We ran WC on gamma′-Ni3Al in Pm-3m (+1.6% biaxial strain in the (001) plane, other dimensions held) and found that its magnetic moment is 0.12 μB/atom. As measured, unstrained Ni3Al (L12, Pm-3m) has a saturation moment per atom of 0.0575 μB.

When VHfS4 in P-6m2 (on the lattice of WHfS4) is calculated with r2SCAN+rVV10, the magnetic moment is 0.17 μB/atom.

We ran hybrid DFT (HSE06) on Cu3Fe2InS6 in No. 5 (remark: not the ground state) and found that its magnetic moment is 0.83 μB/atom.

We ran WC on AlCoNiRh in No. 47 and found that its magnetic moment is 0.50 μB/atom.